wurtzite BeO (P63mc), Ca migration by the vacancy mechanism, path: the lowest for long-range travel within one plane, on Be's site, paired with a vacancy of Be, charge -2 by DFT (PBEsol) (remark: not checked against measurements) → migration barrier 2.04 eV
MoC (P-6m2), Si migration by the interstitial mechanism by DFT (r2SCAN) (remark: not checked against measurements) → migration barrier (within the (001) plane) 2.16 eV, upper bound on the migration barrier (in all three dimensions) 5.06 eV, solution energy at the highest saddle (against bulk Si) 6.66 eV
hafnium mononitride (Fm-3m), diffusion of interstitial Os by DFT (r2SCAN) (remark: not checked against measurements) → migration barrier (in all three dimensions) 0.69 eV, solution energy at the highest saddle (against bulk Os) 11.01 eV, energy of the true interstitial above the lowest form, where it takes a host atom's site 0.38 eV, migration barrier as a true interstitial, never resting on a host atom's site 0.31 eV
diffusion of the pair of substitutional W and a vacancy on Al sites along the Σ5 (310)[001] symmetric tilt grain boundary in CsCl-type IrAl by DFT (PBEsol) (remark: not checked against measurements; not relaxed in its magnetic state) → migration barrier (along [001]) 2.48 eV, migration barrier in the easiest direction minus the bulk's -1.49 eV, migration barrier in the easiest direction minus the bulk's, plus the segregation energy -2.99 eV
diffusion of the pair of substitutional Cu and a vacancy on Si sites in bulk tetragonal WSi2 by RPBE (remark: the same calculation in r2SCAN missed its lab check) → migration barrier 0.55 eV
niobium monocarbide (Fm-3m), diffusion of interstitial Ir by optB86b-vdW on r²SCAN geometries (remark: not checked against measurements) → migration barrier (in all three dimensions) 2.00 eV, solution energy at the highest saddle (against bulk Ir) 9.87 eV, energy of the true interstitial above the lowest form, where it takes a host atom's site 0.51 eV, migration barrier as a true interstitial, never resting on a host atom's site 1.49 eV
Ti2AlC (P63/mmc), Hf migration by the vacancy mechanism, on Al's site, paired with a vacancy of Al by optB86b-vdW on r²SCAN geometries (remark: not checked against measurements; an upper bound; activation energies built on it missed their lab check) → migration barrier (within the (001) plane) 0.96 eV, top of the highest hop in which the guest moves (above the lowest guest-vacancy pair) 0.69 eV
ScAl (Pm-3m), Ge diffusing by the vacancy mechanism, Ge substituting for Sc together with an Sc vacancy as the initial state, whose lowest-energy solute-vacancy complex places Ge on an Al site by DFT (r2SCAN) (remark: not checked against measurements; an upper bound; activation energies built on it missed their lab check) → migration barrier (in all three dimensions) 1.33 eV, top of the highest hop in which the guest moves (above the lowest guest-vacancy pair) 1.05 eV